Computed values

Formula; Symmetry; Case; Functional; Result
Ta5Mo4B2; No. 65; spin-orbit: if heavy; Ziman's formula (on r2SCAN's electron-phonon coupling, with PBEsol's spin-orbit correction); d ln ρe-ph/dT at T = 300 K (r2SCAN, SOC-corrected where applicable) 0.382 % per K
sodium bismuth sulfide (NaBiS2); No. 166; (10-14) slab; r²SCAN; E_surf 0.28 J/m^2
ordered Sn0.5Ge0.5Te (10-17) surface; No. 160; -; r²SCAN; E_surf 0.20 J/m^2
TiV3Mo2Si2; No. 5; -; r²SCAN; V/N 13.7 Å³/atom
Ca3PbS4; No. 139; -; r²SCAN; electronic contribution to the dielectric constant from r2SCAN 6.55
IrAlSi6; R-3; gap: HSE06, wavelength: 633, thickness: 500; r2SCAN with independent particles and HSE06's gap, at long wavelengths; "static refractive index in the independent-particle approximation 4.52; independent-particle birefringence Δn in the long-wavelength limit 0.102"
ordered Cs0.5Rb0.5CdAlTe3; No. 15; -; r²SCAN; total magnetic moment per atom 0.00 μB per atom
WSi2N4; P63/mmc; -; r²SCAN; V/N 10.5 Å³/atom